Computed values

Task: estimate the rev-vdW-DF2 result for N2 on O-precovered Mo(110) (10.7 O/nm²) (1.12 nm² cell) (remark: the layer has a lower arrangement that the search missed).
Answer: minimum bond length from adsorbed-species nitrogen to surface molybdenum 2.12 Å and r(N–N) within the adsorbate 1.12 Å